Simulation summary

orthorhombic Ag2HgSiO4 (space group No. 42) | DFT-HSE06 (remark: or more) | smallest HSE06-calculated vertical energy difference between the electron band and the next band near the CB edge 3 eV
TaW2B3 (space group Cmcm), (101) surface | DFT-r2SCAN | surface energy γ 2.69 J/m2
orthorhombic NiRhPb3 (space group No. 62) | DFT-PBEsol | average volume per atom 21.5 Å³ per atom
cubic Tb6Mg23 (space group No. 225) | DFT-r2SCAN | bulk modulus B0 44 GPa
MgB12 (space group Fm-3m) | r²SCAN+rVV10 | enthalpy of formation -0.01 eV per atom; vs expt.: MgB12 (phase not stated): formation enthalpy = -221.8 kJ/mol (298 K)
tetragonal Pd2AuTl (space group No. 123) | DFT-r2SCAN | enthalpy of formation -0.23 eV per atom
Sr2FeCrO8 (space group P-1) | DFT-r2SCAN | net spin moment 0.00 μB/atom
MgBe4Te5 (space group Cmc21) | DFT-HSE06 | calculated lowest direct bandgap 3.28 eV
tetragonal Ag2BeSiSe4 (space group No. 82) | DFT-r2SCAN | CB to CB+1 separation ΔE at the CBM k-point 0.71 eV | smallest energy separation to the next band among states near the valence band maximum 0.24 eV | lowest hole effective mass in any crystal direction 0.96 m0 | hole effective mass in the heaviest direction 1.39 m0 | magnitude of the exchange splitting of the valence band edge 0.00 eV | splitting between the top two valence bands at the VBM 0.30 eV
rhombohedral La2MgGeO6 (space group No. 148), (11-20) surface plane, against: GaAs | band alignment (HSE06, as a correction to r²SCAN) | ΔEc relative to GaAs (HSE06) 2.67 eV | HSE06 VBO for holes coming from GaAs 2.09 eV | HSE06 barrier min(Φe, Φh) for injection from GaAs at the most stable surface 2.09 eV
rhombohedral Sr3Zn2As2S2 (space group No. 166) | DFT-HSE06 | calculated bandgap 1.46 eV
trigonal ZrSn2S6 (space group No. 162) | DFT-r2SCAN | r2SCAN electronic dielectric constant 7.44